First-principles data

Crystal  Symmetry  Case  Method  Remark  Result
SnGeSe4  P2221  4 + 4 superlattice  r²SCAN+D3(BJ)  doubtful: it includes the strain energy of another functional's geometry  formation energy -0.34 eV atom⁻¹
rhombohedral Ir1 Ni1 Si3 V1  R3m, #160  -  DFT-PBEsol  -  average volume per atom 14.2 Å³ per atom
trigonal Ge1 S4 Si1  P-3m1, #164  2 + 2 superlattice  PET-OMAD-S+D3(BJ) (machine-learned potential)  -  average volume per atom 17.5 Å³ per atom
cubic Co2 Ga1 Ge1  Fm-3m, #225  -  DFT (LDA)  -  magnetization M 0.28 μB per atom
trigonal Re1 Te4 W1  P-3m1, #164  2 + 2 superlattice  hybrid DFT (HSE06)  -  magnetization M 0.17 μB per atom
tetragonal Ba4 Bi1 O1 Sb1  I4mm, #107  -  vdW-DF-cx  -  hole effective mass m_h* harmonically averaged over directions 0.229 m₀
orthorhombic Ag2 Au2 Pd1  Pmmn, #59  2 + 2 superlattice  EAM (force field)  -  Voigt–Reuss–Hill shear modulus 34.34 GPa; Young's modulus (Voigt–Reuss–Hill average) 94.89 GPa; Poisson's ratio from the Hill-averaged bulk and shear moduli 0.382; aggregate compressional wave velocity V_P 3.523 km/s; S-wave velocity of the polycrystalline material 1.542 km/s; θ_D^el 203.8 K
tetragonal Cd2 Ge1 N4 Si1  I-4, #82  1 + 1 superlattice  RPA@r²SCAN  -  formation energy -0.36 eV atom⁻¹